Computed values

| crystal | space group | case | functional | remark | result |
|---|---|---|---|---|---|
| NiP$_{2}$GeSe$_{6}$ | C2 | - | HSE06 | - | maximum local spin moment 1.453 μB |
| Co$_{5}$CuO$_{8}$ | R$\bar{3}$m | - | r²SCAN | - | maximum local spin moment 2.510 μB |
| Y2CrB2 | P42/mnm | - | PBE | - | maximum local spin moment 0.150 μB |
| VS2 | - | sheet, on the lattice of NbS2 | PBE | - | maximum local spin moment 0.970 μB |
| Zn$_{2}$CoCs$_{2}$O$_{4}$ | C2/c | - | r²SCAN | - | maximum local spin moment 2.570 μB |
| Ca2CrO2Cl2 | I4/mmm | - | MS2 | not the ground state | maximum local spin moment 3.510 μB |
| Co2Sn3O8 | R-3m | - | r²SCAN | - | maximum local spin moment 2.610 μB |
| Ca3Ni2O5 | Cm | - | PBE+U | - | maximum local spin moment 1.750 μB |
| VMnO$_{4}$ | Pmn2$_{1}$ | applied [100]–[001] shear of +6.75% | HSE06 | - | maximum local spin moment 2.674 μB |
| Ni$_{7}$Lu$_{4}$Ge$_{6}$ | Im$\bar{3}$m | - | PBE | - | maximum local spin moment 0.000 μB |
| Mo$_{2}$Fe$_{2}$O$_{7}$ | Fdd2 | - | r²SCAN | - | maximum local spin moment 3.620 μB |
| TiReS3Se | P3m1 | -3% biaxial strain in the (0001) plane | PBE+D3(BJ) | - | maximum local spin moment 0.228 μB; elastic strain energy 18.35 meV/atom; ⟨σ$_{∥}$⟩ (tension positive) -4.874 GPa |